| Crystal | Symmetry | Case | Theory | Remark | Density of states within about 0.2 eV of the Fermi level [states/eV per atom] |
|---|---|---|---|---|---|
| cubic CrMo | No. 221 | (110)-oriented surface, d$_{slab}$ = 6.3 Å | HSE12s | - | 0.762 |
| orthorhombic NbPt$_2$ | No. 71 | (110)-oriented surface, d$_{slab}$ = 4.6 Å | r²SCAN | - | 0.575 |
| tetragonal La$_5$RuSe$_4$ | No. 87 | - | rMS-RPBEl | - | 0.862 |
| tetragonal AlCu$_2$Ta | No. 123 | (110)-oriented surface, d$_{slab}$ = 4.0 Å | r²SCAN | doubtful | 0.640 |